crystal  space group  case  functional  remark  result
LaCoPtSi2  P4/nmm, no. 129  -  PBEsol  -  elastic constant C13 120.2 GPa; elastic constant C33 202.4 GPa; elastic constant C44 74.64 GPa; largest spin moment on one atom 0.467 μB; Poisson's ratio (Hill average) 0.316; longitudinal speed of sound in a polycrystal 5.103 km/s
CsNbS2  P-6m2  -  r2SCAN  -  elastic constant C13 26.75 GPa; elastic constant C33 176.2 GPa; elastic constant C44 37.15 GPa; Poisson's ratio (Hill average) 0.242; longitudinal speed of sound in a polycrystal 5.021 km/s; transverse speed of sound in a polycrystal 2.930 km/s
ordered Hg0.25Zn0.75Se  P-4m2, no. 115  -  PBEsol  -  elastic constant C13 52.27 GPa; elastic constant C33 83.39 GPa; elastic constant C44 33.33 GPa; Poisson's ratio (Hill average) 0.327; longitudinal speed of sound in a polycrystal 3.901 km/s; transverse speed of sound in a polycrystal 1.976 km/s
KScSSe  R3m, no. 160  -  r2SCAN  -  elastic constant C13 26.55 GPa; elastic constant C33 87.79 GPa; elastic constant C44 31.22 GPa; Poisson's ratio (Hill average) 0.235; longitudinal speed of sound in a polycrystal 5.268 km/s; transverse speed of sound in a polycrystal 3.100 km/s
HfPdAu  I4mm, no. 107  on the lattice of HfPdCu  r2SCAN  -  elastic constant C13 204.6 GPa; elastic constant C33 484.9 GPa; elastic constant C44 102.0 GPa; Poisson's ratio (Hill average) 0.361
CdCr2VO6  R3  -  PBEsol  -  elastic constant C13 148.1 GPa; elastic constant C33 249.4 GPa; elastic constant C44 77.48 GPa; largest spin moment on one atom 2.507 μB; Poisson's ratio (Hill average) 0.338; longitudinal speed of sound in a polycrystal 7.165 km/s
GdPdGe  P-62m, no. 189  -  PBEsol  -  elastic constant C13 89.50 GPa; elastic constant C33 161.3 GPa; elastic constant C44 57.88 GPa; largest spin moment on one atom 6.984 μB; Poisson's ratio (Hill average) 0.310; longitudinal speed of sound in a polycrystal 4.250 km/s
LiLaTe2  R-3m, no. 166  -  PBEsol  -  elastic constant C13 21.87 GPa; elastic constant C33 47.04 GPa; elastic constant C44 14.96 GPa; Poisson's ratio (Hill average) 0.284; longitudinal speed of sound in a polycrystal 3.183 km/s; transverse speed of sound in a polycrystal 1.750 km/s
Nb2Rh2GaBi  I-42d, no. 122  -  r2SCAN  -  elastic constant C13 123.9 GPa; elastic constant C33 233.9 GPa; elastic constant C44 68.63 GPa; Poisson's ratio (Hill average) 0.327; longitudinal speed of sound in a polycrystal 5.043 km/s; transverse speed of sound in a polycrystal 2.558 km/s
CsKInBi  R3m, no. 160  -  r2SCAN  -  elastic constant C13 7.42 GPa; elastic constant C33 14.76 GPa; elastic constant C44 10.06 GPa; Poisson's ratio (Hill average) 0.296; longitudinal speed of sound in a polycrystal 1.907 km/s; transverse speed of sound in a polycrystal 1.028 km/s
YInCO  R-3m, no. 166  -  r2SCAN  -  elastic constant C13 81.21 GPa; elastic constant C33 223.2 GPa; elastic constant C44 57.43 GPa; Poisson's ratio (Hill average) 0.264; longitudinal speed of sound in a polycrystal 6.240 km/s; transverse speed of sound in a polycrystal 3.531 km/s
MgLi2GeS4  I-42m  on the lattice of MgLi2SnS4  PBEsol  -  elastic constant C13 22.73 GPa; elastic constant C33 40.61 GPa; elastic constant C44 21.23 GPa; Poisson's ratio (Hill average) 0.269; longitudinal speed of sound in a polycrystal 4.971 km/s; transverse speed of sound in a polycrystal 2.794 km/s
NbIr2Co  P4/mmm, no. 123  -  PBEsol  -  elastic constant C13 227.8 GPa; elastic constant C33 488.1 GPa; elastic constant C44 221.4 GPa; Poisson's ratio (Hill average) 0.251; longitudinal speed of sound in a polycrystal 5.900 km/s; transverse speed of sound in a polycrystal 3.403 km/s
NbCu2  I4/mmm, no. 139  on the lattice of MoCu2  HSE06  -  elastic constant C13 157.6 GPa; elastic constant C33 257.7 GPa; elastic constant C44 110.9 GPa; Poisson's ratio (Hill average) 0.395; longitudinal speed of sound in a polycrystal 5.296 km/s; transverse speed of sound in a polycrystal 2.209 km/s
RbBeSb  P63/mmc  -  r2SCAN  -  elastic constant C13 7.69 GPa; elastic constant C33 51.62 GPa; elastic constant C44 15.15 GPa; Poisson's ratio (Hill average) 0.203; longitudinal speed of sound in a polycrystal 4.020 km/s; transverse speed of sound in a polycrystal 2.455 km/s
LuInSe2  R-3m  -  PBEsol  -  elastic constant C13 29.23 GPa; elastic constant C33 86.68 GPa; elastic constant C44 29.26 GPa; Poisson's ratio (Hill average) 0.250; longitudinal speed of sound in a polycrystal 3.351 km/s; transverse speed of sound in a polycrystal 1.934 km/s
ZrMn6GaSn5  P-6m2, no. 187  -  r2SCAN  -  elastic constant C13 36.05 GPa; elastic constant C33 179.1 GPa; elastic constant C44 49.42 GPa; largest spin moment on one atom 3.741 μB; Poisson's ratio (Hill average) 0.207; longitudinal speed of sound in a polycrystal 4.457 km/s
Co3Ru2  P4/mmm  -  PBEsol  -  elastic constant C13 210.0 GPa; elastic constant C33 409.7 GPa; elastic constant C44 221.7 GPa; largest spin moment on one atom 1.702 μB; Poisson's ratio (Hill average) 0.255; longitudinal speed of sound in a polycrystal 6.733 km/s
Bi2CuAgO4  P-6m2, no. 187  -  r2SCAN  -  elastic constant C13 92.15 GPa; elastic constant C33 204.4 GPa; elastic constant C44 7.39 GPa; Poisson's ratio (Hill average) 0.414
BeZn3S3Se  P3m1, no. 156  -  PBEsol  -  elastic constant C13 44.47 GPa; elastic constant C33 158.9 GPa; elastic constant C44 30.85 GPa; Poisson's ratio (Hill average) 0.297; longitudinal speed of sound in a polycrystal 5.502 km/s; transverse speed of sound in a polycrystal 2.958 km/s
Mn3FePt4  P4/mmm, no. 123  -  PBEsol  not the ground state  elastic constant C13 175.9 GPa; elastic constant C33 270.1 GPa; elastic constant C44 112.0 GPa; largest spin moment on one atom 3.721 μB; Poisson's ratio (Hill average) 0.318; longitudinal speed of sound in a polycrystal 4.332 km/s
WRu2Zn  P4/mmm, no. 123  -  HSE06  -  elastic constant C13 165.7 GPa; elastic constant C33 336.6 GPa; elastic constant C44 118.5 GPa; Poisson's ratio (Hill average) 0.304; longitudinal speed of sound in a polycrystal 5.432 km/s; transverse speed of sound in a polycrystal 2.884 km/s
Pb3CdTe4  R-3m, no. 166  -  r²SCAN+rVV10  -  elastic constant C13 37.18 GPa; elastic constant C33 67.45 GPa; elastic constant C44 23.84 GPa; Poisson's ratio (Hill average) 0.321; longitudinal speed of sound in a polycrystal 3.034 km/s; transverse speed of sound in a polycrystal 1.557 km/s
LiBGeS4  I-4, no. 82  -  PBEsol  -  elastic constant C13 38.65 GPa; elastic constant C33 62.07 GPa; elastic constant C44 33.60 GPa; Poisson's ratio (Hill average) 0.281; longitudinal speed of sound in a polycrystal 5.171 km/s; transverse speed of sound in a polycrystal 2.855 km/s
CrIr2Ni9  P4/mmm  on the lattice of CrFe2Ni9  PBEsol  -  elastic constant C13 256.4 GPa; elastic constant C33 421.3 GPa; elastic constant C44 181.6 GPa; largest spin moment on one atom 1.671 μB; Poisson's ratio (Hill average) 0.314; longitudinal speed of sound in a polycrystal 6.277 km/s
RuCoNi  P3m1  -  r2SCAN  -  elastic constant C13 144.6 GPa; elastic constant C33 414.5 GPa; elastic constant C44 98.33 GPa; largest spin moment on one atom 2.048 μB; Poisson's ratio (Hill average) 0.297; longitudinal speed of sound in a polycrystal 6.231 km/s
AgPbTeF  P4/nmm, no. 129  -  BEEF-vdW  -  elastic constant C13 34.75 GPa; elastic constant C33 54.60 GPa; elastic constant C44 16.34 GPa; Poisson's ratio (Hill average) 0.337; longitudinal speed of sound in a polycrystal 2.900 km/s; transverse speed of sound in a polycrystal 1.438 km/s
Sr3Bi2S4Te2  R-3m, no. 166  -  HSE06+D3(BJ)  -  elastic constant C13 32.59 GPa; elastic constant C33 67.26 GPa; elastic constant C44 38.96 GPa; Poisson's ratio (Hill average) 0.239
Cd2Be2SeTe3  P3m1, no. 156  -  PBEsol  -  elastic constant C13 31.36 GPa; elastic constant C33 115.7 GPa; elastic constant C44 18.81 GPa; Poisson's ratio (Hill average) 0.318; longitudinal speed of sound in a polycrystal 3.692 km/s; transverse speed of sound in a polycrystal 1.907 km/s
Cr3Pt5  P4/mmm  -  r2SCAN  -  elastic constant C13 167.8 GPa; elastic constant C33 274.1 GPa; elastic constant C44 106.1 GPa; largest spin moment on one atom 3.212 μB; Poisson's ratio (Hill average) 0.321; longitudinal speed of sound in a polycrystal 4.453 km/s
SrEu4Mg  P4/mmm, no. 123  -  HSE06  -  elastic constant C13 10.08 GPa; elastic constant C33 18.42 GPa; elastic constant C44 14.48 GPa; largest spin moment on one atom 7.292 μB; Poisson's ratio (Hill average) 0.223; longitudinal speed of sound in a polycrystal 2.459 km/s
Nb2AuAl  I4/mmm  -  r2SCAN  -  elastic constant C13 128.7 GPa; elastic constant C33 275.8 GPa; elastic constant C44 112.6 GPa; Poisson's ratio (Hill average) 0.382